Computed values

1. trigonal B<sub>2</sub>NP (P3m1): RPBE atomic volume 8.9 Å3/atom
2. chalcostibite copper antimony disulfide, ε<sub>biax</sub> = -0.8% in the (001) plane: MACE-MPA-0+D3(BJ) (machine-learned potential) ΔE vs. the undeformed cell 0.650 meV per atom, mean in-plane normal stress in the tension-positive convention -0.653 GPa
3. orthorhombic Mo<sub>3</sub>Se<sub>8</sub>V (Pmm2): GFN1-xTB (tight binding) (remark: doubtful: it relaxed to a cell whose proportions differ from the given one's by over 8%) atomic volume 19.0 Å3/atom
4. γ′-Co<sub>3</sub>Ta: EAM (force field) G<sub>VRH</sub> 81.36 GPa, Young's modulus (Voigt–Reuss–Hill average) 217.8 GPa, stiffness matrix element C11 289.9 GPa, stiffness matrix element C12 193.0 GPa, stiffness matrix element C44 115.2 GPa
5. monoclinic MoN<sub>2</sub>O<sub>2</sub>Ti (C2/m): PBEsol calculated bandgap 1.53 eV
6. cubic titanium orthosilicate (F-43m): PBE lowest optical phonon frequency at Γ (imaginary shown as negative) 21.49 cm⁻¹, average high-frequency dielectric constant 2.600, directionally averaged long-wavelength refractive index 1.612, signed birefringence (n<sub>ε</sub> − n<sub>ω</sub>) 0.000
7. trigonal AuPdSn<sub>2</sub> (P-31m), P = 2 GPa: PBEsol volumetric change -1.755 %
8. monoclinic HfN<sub>6</sub>Zr<sub>5</sub> (Cm), under biaxial strain of -2.4% in the (001) plane, other dimensions fixed: PBEsol average nearest-neighbor distance ⟨d<sub>NN</sub>⟩ 2.217 Å, min. Zr–1NN distance 2.218 Å, distance from zirconium to the furthest atom in its first coordination sphere 2.293 Å